When monoclinic Ca₃Ba₃SeS₅ (Cm) is calculated with DFT-r2SCAN, the relative permittivity ε_r (electronic contribution, averaged over directions) is 4.649 and the isotropically averaged refractive index n(λ → ∞) is 2.156.
When orthorhombic ordered Sc₀.₆In₀.₂Ga₀.₂N (Imm2) is calculated with DFT-PBEsol (remark: doubtful), the relative permittivity ε_r (electronic contribution, averaged over directions) is 9.525 and the isotropically averaged refractive index n(λ → ∞) is 3.086.
We ran DFT-r2SCAN on monoclinic TaBiO₄ (P2/c) and found that its relative permittivity ε_r (electronic contribution, averaged over directions) is 5.728 and its isotropically averaged refractive index n(λ → ∞) is 2.393.
We ran SG4 on orthorhombic AgRb₂CsF₄ (Imm2) and found that its relative permittivity ε_r (electronic contribution, averaged over directions) is 2.490 and its isotropically averaged refractive index n(λ → ∞) is 1.578.
We ran DFT-PBEsol on rhombohedral ordered In₀.₅Ga₀.₅YN₂ (R3m) (+3.6% uniaxial strain along [11-20], other dimensions held) (remark: doubtful) and found that its relative permittivity ε_r (electronic contribution, averaged over directions) is 8.030 and its isotropically averaged refractive index n(λ → ∞) is 2.834.
We ran DFT-PBEsol on monoclinic ordered Y₂Se₀.₅S₂.₅ (Cm) and found that its relative permittivity ε_r (electronic contribution, averaged over directions) is 6.561 and its isotropically averaged refractive index n(λ → ∞) is 2.562.
When monoclinic Zn₅MgTe₂Se₄ (Cm) is calculated with DFT-PBEsol (remark: doubtful), the relative permittivity ε_r (electronic contribution, averaged over directions) is 7.499 and the isotropically averaged refractive index n(λ → ∞) is 2.738.
When tetragonal Al₅In₂As₇ (I4̄m2) is calculated with DFT-PBEsol (remark: doubtful), the relative permittivity ε_r (electronic contribution, averaged over directions) is 10.73, the lattice thermal conductivity at 300 K, averaged over x, y and z is 16.74 W/m·K, the in-plane (⊥ c) lattice thermal conductivity at 300 K is 20.84 W/m·K, the κ_l,avg (300 K, no isotope scattering) is 16.76 W/m·K and the isotropically averaged refractive index n(λ → ∞) is 3.276.
We ran r2SCAN+D4 on monoclinic GaAl₂K₃Sb₃H₃ (Cm) and found that its relative permittivity ε_r (electronic contribution, averaged over directions) is 6.548 and its isotropically averaged refractive index n(λ → ∞) is 2.559.
We ran DFT-PBEsol on tetragonal MgCs₂I₂Cl₂ (I4/mmm) and found that its relative permittivity ε_r (electronic contribution, averaged over directions) is 3.284, its isotropically averaged refractive index n(λ → ∞) is 1.812 and its optical anisotropy Δn (n_e − n_o) is 0.012.
When rhombohedral TiLi₂TeO₆ (R3) is calculated with DFT-PBEsol, the relative permittivity ε_r (electronic contribution, averaged over directions) is 4.308, the isotropically averaged refractive index n(λ → ∞) is 2.075 and the optical anisotropy Δn (n_e − n_o) is -0.392.
When MgCdZn2TeSe3 (Cm) (+0.75% shear strain between [010] and [001]) is calculated with DFT-PBEsol (remark: doubtful), the relative permittivity ε_r (electronic contribution, averaged over directions) is 7.121 and the isotropically averaged refractive index n(λ → ∞) is 2.668.